Crystal, System, Method, Highest local vibrational mode (LVM) frequency with only this atom allowed to move [cm⁻¹], Einstein wavenumber along the intermediate principal axis (all other atoms fixed) [cm⁻¹], Einstein wavenumber along the softest principal axis (all other atoms fixed) [cm⁻¹]
β-Si3N4, "N on the Si site, charge +1, Cs symmetry, atom: the defect's N, with 4 N as neighbours", r²SCAN, 652, 651, 595